Formula, Case, Functional, V‡ per cation site [Å3], Theoretical energy gap (at the transition state) [eV]
"orthorhombic Pca2₁ ZrO2 with Ge on 12.5% of cation sites, the dopants ordered in consecutive neighbouring cation planes perpendicular to the polar phase's a axis", "stress-free, Zr28Ge4O64 cell, lowest unconstrained path found for polarization reversal in 32 formula units", r²SCAN+rVV10, 33.42, 4.18